DFT results

Calculations on TmEuHg2Sn in P42/mnm with PBE+U yield a volume of 27.7 Å³/atom.

Calculations on SrCaTa2O6 in I-42m with GGA-PBE yield a lattice constant a of 5.667 Å, a lattice constant c of 8.131 Å, a density of 7.448 g/cm³ and a mean distance to the nearest neighbour of 2.150 Å.

Calculations on Nb<sub>2</sub>O<sub>3</sub>Se in P3m1 (-1.5% equibiaxial strain in (0001)) with r²SCAN yield a density of states within about 0.2 eV of the Fermi level of 1.004 states/eV per atom.

With HSE06@PBE, we obtain for TaLaBa<sub>2</sub>O<sub>6</sub> in C2/m (biaxially strained by +2% in the (001) plane, cell otherwise fixed) a theoretical smallest direct gap of 5.453 eV.

Calculations on HgPbSeTe in P6<sub>3</sub>mc with r2SCAN+D3(BJ) (remark: doubtful: it includes the strain energy of another functional's geometry) yield an energy of formation of -0.19 eV/atom.

With GGA-PBEsol, we obtain for a free-standing 2D crystal of NbCrSe<sub>4</sub> a theoretical band gap of 0.00 eV.

Calculations on RuZrSr<sub>2</sub>O<sub>6</sub> in I4/m (under uniaxial strain of +1% in the [100] direction) with GGA-PBE yield a density of states within about 0.2 eV of the Fermi level of 0.273 states/eV per atom, a spin polarisation near the Fermi level of -99.07 %, a largest spin moment on one atom of 1.093 μB, an energy relative to the unstrained cell of 0.719 meV/atom and a uniaxial stress, positive in tension of 1.775 GPa.

Calculations on NaSnHBr2 in P4/mmm with GGA-PBEsol yield a density of states within about 0.2 eV of the Fermi level of 0.166 states/eV per atom.

Calculations on In<sub>3</sub>Sc<sub>2</sub>Y<sub>3</sub>N<sub>8</sub> in Cm with GGA-PBEsol yield a theoretical smallest direct gap of 1.143 eV.

Calculations on AlBN<sub>2</sub> in R3m (-2% equibiaxial strain in (0001)) with GGA-PBEsol yield a volume of 7.9 Å³/atom.

Calculations on GaZnNi<sub>2</sub> in Pmm2 (under uniaxial strain of +0.75% in the [001] direction) with GGA-PBE yield a lattice constant a of 2.880 Å, a lattice constant b of 5.834 Å, a lattice constant c of 8.766 Å, a density of 8.539 g/cm³, a mean distance to the nearest neighbour of 2.498 Å and a shortest distance from Ga to its first shell of neighbours of 2.478 Å.

With GGA-PBE, we obtain for a free-standing 2D crystal of BiAsS<sub>3</sub> (at the lattice parameters of BiSbS<sub>3</sub>) a mean distance to the nearest neighbour of 2.439 Å, a height between the outermost atoms of 6.424 Å and a mean distance from the As site to its 3 nearest neighbours of 2.392 Å.